DFT results

Within r2SCAN, an O atom (bonded to 2 Ga and 1 Zn; 2.88 Å from the defect) at interstitial H (charge -1; as H on metal; nearest metals Zn at 1.7 Å, In at 1.9 Å, Ga at 3.1 Å, Ga at 3.4 Å and Zn at 3.4 Å) in amorphous InGaZnO4 of low density (5.53 g/cm³) (remark: such values missed their lab check; a learned potential made the glass; usually not the lowest form at this charge) is found to have a ¹⁷O C_Q of 5.56 MHz and a ηQ of 0.50.
Within r2SCAN+rVV10//rev-vdW-DF2, Al(C2H5)(acac) adsorbed on Al-terminated θ-CuAl2(001) (acac: acetylacetonate) (remark: the same calculation in rev-vdW-DF2 missed its lab check) is found to have an energy of formation from Al(s), CH4(g), H2O(g) and H2(g) of 3.81 eV.